Calculated properties

## zirconium substituting for aluminum near the interface of amorphous ZrO<sub>2</sub> on amorphous Al<sub>2</sub>O<sub>3</sub>, 5-coordinated site (all O) in amorphous Al<sub>2</sub>O<sub>3</sub>, 2.0 Å away from interface 1
HISS results
remark: one site in one model; shallow levels aren't counted
charge state stable throughout the band gap of amorphous ZrO<sub>2</sub>: 1 e